First-principles data

Ni2RhCu intermetallic (space group Pmmm) by r2SCAN meta-GGA → nearest-neighbour Ni–Ni distance 2.49 Å, nearest-neighbour Ni–Cu distance 2.53 Å, nearest-neighbour Rh–Cu distance 2.54 Å
calcium copper gallium silicide Ca2Cu3Ga4Si (space group P-4m2) by r2SCAN meta-GGA → lightness in the CIE L*a*b* color space 77, CIELAB a* 2, colour coordinate b* -2, C* 3
ordered Ba0.75Ca0.25S (space group Cmmm) by r2SCAN+rVV10 → Pugh ratio (K/G) 1.72, P-wave velocity V_P 4.69 km s⁻¹, shear wave velocity 2.68 km s⁻¹, Debye-averaged speed of sound 2.98 km s⁻¹, T_D 285 K, minimum phonon thermal conductivity 0.58 W/m-K
Y3Co7Ga2 intermetallic (space group R-3m) by r2SCAN meta-GGA → Bader volume averaged over Y sites 14.7 Å³, Bader volume averaged over Co sites 15.4 Å³, Bader volume averaged over Ga sites 14.9 Å³
Cs3GeSe3 (space group C2/c) by r2SCAN+rVV10 → zz component of the Ge electric-field-gradient tensor in its principal axis system -3.01 ×10²¹ V/m², quadrupole asymmetry parameter for germanium 0.47, unsigned quadrupole coupling constant (QCC) of Ge 14.3 MHz, highest Ge NQR frequency 2.34 MHz
Cl3H2Rb (space group C2/c) by r2SCAN shifted to the HSE06 gap → static refractive index n(0) 1.59, high-frequency relative permittivity 2.53, index of refraction at 589 nm 1.61, long-wavelength refractive-index anisotropy 0.135, birefringence at 589 nm 0.144, reciprocal dispersive power 48
3R-CNb2S2 by r2SCAN+rVV10 → zz component of the S electric-field-gradient tensor in its principal axis system -2.54 ×10²¹ V/m², quadrupole asymmetry parameter for sulfur 0.00, unsigned quadrupole coupling constant (QCC) of S 4.26 MHz, highest S NQR frequency 2.13 MHz
AtFrO6Sr2 (space group R3) by r2SCAN meta-GGA → electron density-of-states effective mass 0.88 mₑ, effective conduction band density of states (300 K) 2.1e+19 cm⁻³, gap to the next-higher conduction band 3.82 eV, hole effective mass m_p* 15 mₑ, valence-band density-of-states effective mass 14 mₑ, 300 K effective density of valence-band states N_V 1.4e+21 cm⁻³